First-principles data

low-density amorphous InGaZnO4 (5.24 g/cm³), O atom (bonded to 1 In, 1 Ga and 2 Zn; 3.12 Å from the defect) at interstitial H (charge +1; as a hydroxyl; nearest metals Ga at 2.4 Å, Zn at 2.5 Å, Ga at 2.7 Å, Ga at 3.4 Å and Zn at 3.5 Å)
functional: LAK on r²SCAN geometries
remark: such values missed their lab check; a learned potential made the glass; the sign means little, as η is near 1
¹⁷O quadrupolar coupling constant C_Q: 1.51 MHz